{"formula": "Mg7In", "sg": "Fm-3m", "xc": "rSCAN", "cell volume per atom [Å³ per atom]": 22.5}
{"formula": "Al4N2PAs", "sg": "R3m, no. 160", "xc": "MACE-MPA-0 (machine-learned potential)", "minimum optical phonon frequency ω_min at the Γ point (imaginary modes negative) [cm^-1]": 84.56}
{"formula": "Y4In3GaSe2", "sg": "Pm", "xc": "PET-OMAD-S (machine-learned potential)", "polycrystalline transverse sound velocity [km/s]": 2.534, "Debye temperature from elastic wave velocities [K]": 290.1}
{"formula": "MgZn2S3", "sg": "I-4m2", "case": "+1.5% shear strain between [001] and [110]", "xc": "PBEsol on HSE06 bands + spin-orbit coupling", "spherically averaged electron mobility μn (300 K) [cm²/Vs]": 338.9, "isotropically averaged hole mobility (T = 300 K) [cm²/Vs]": 30.50}
{"formula": "CaCuAs", "sg": "P6_3/mmc, no. 194", "xc": "HISS", "calculated minimum direct band gap [eV]": 1.596}
{"formula": "Mg2Y6Ga3Si", "sg": "I4mm, no. 107", "xc": "hybrid DFT (HSE06)", "mean density of states in a window of roughly ±0.4 eV centred on EF [states/eV per atom]": 0.487}
{"formula": "ZrPt2", "sg": "Immm, no. 71", "xc": "DFT (PBEsol)", "remark": "without LO-TO splitting", "highest optical phonon frequency at Γ [cm^-1]": 168}
{"formula": "BaSrAg2Te2F2", "sg": "P4mm, no. 99", "xc": "DFT (PBEsol)", "Debye temperature from elastic wave velocities [K]": 206.7}
{"formula": "LiIBr2", "sg": "P6_3/mmc, no. 194", "case": "+1% strain applied along the [1-100] axis", "xc": "DFT (PBEsol)", "cell volume per atom [Å³ per atom]": 30.5}
{"formula": "K2CrH5", "sg": "P4/mmm, no. 123", "xc": "WC", "calculated bandgap [eV]": 1.93}
{"formula": "Hf2ZrSnSe6S2", "sg": "C2, no. 5", "xc": "vdW-DF", "remark": "doubtful: it includes the strain energy of another functional's geometry", "ΔHf [eV/atom]": -1.16}
{"formula": "TiFeCuIn", "sg": "F-43m, no. 216", "xc": "DFT (r2SCAN)", "remark": "not the ground state; doubtful; without LO-TO splitting", "highest optical phonon frequency at Γ [cm^-1]": 238}
{"formula": "LaPdSb", "sg": "F-43m, no. 216", "xc": "DFT (PBEsol)", "bulk modulus [GPa]": 88}
{"formula": "LaPtZn", "sg": "P-6m2, no. 187", "xc": "PET-OMat-S (machine-learned potential)", "bulk modulus [GPa]": 83}
{"formula": "AgHg2BSe4", "sg": "I-4", "case": "-0.8% biaxial strain in the (001) plane", "xc": "hybrid DFT (HSE06)", "calculated minimum direct band gap [eV]": 0.685, "energy relative to the unstrained structure [meV per atom]": 0.648, "avg. in-plane stress (+ = tension) [GPa]": -0.545}
{"formula": "TiSn3Se8", "sg": "P2/m", "xc": "r2SCAN+D3(BJ)", "ΔHf [eV/atom]": -0.62}
{"formula": "ZrFeNiSi2", "sg": "I-4m2", "xc": "MACE-MPA-0 (machine-learned potential)", "bulk modulus [GPa]": 166}
{"formula": "rubidium tantalate (RbTaO3)", "sg": "Cmmm, no. 65", "xc": "DFT (PBEsol)", "Debye temperature from elastic wave velocities [K]": 429.5}
{"formula": "Cd2HgZn3Te6", "sg": "P3m1, no. 156", "xc": "DFT (PBEsol)", "minimum optical phonon frequency ω_min at the Γ point (imaginary modes negative) [cm^-1]": 18.39}
{"formula": "Mg2NbAu3", "sg": "P4/mmm", "xc": "r2SCAN-L", "mean density of states in a window of roughly ±0.4 eV centred on EF [states/eV per atom]": 0.465}
{"formula": "Ba5AsP7", "sg": "Cm, no. 8", "xc": "ωB97X", "calculated bandgap [eV]": 5.64}
{"formula": "TiW2MoSi8", "sg": "Pmmm, no. 47", "xc": "PET-OMat-S (machine-learned potential)", "bulk modulus [GPa]": 188}
{"formula": "Li2HgSnSeTe3", "sg": "Cm, no. 8", "case": "+2.4% strain applied along the [010] axis", "xc": "GW (G0W0 from r2SCAN)", "calculated minimum direct band gap [eV]": 1.378}
{"formula": "InGa6As5Sb2", "sg": "Imm2, no. 44", "xc": "DFT (PBEsol)", "Debye temperature from elastic wave velocities [K]": 283.9}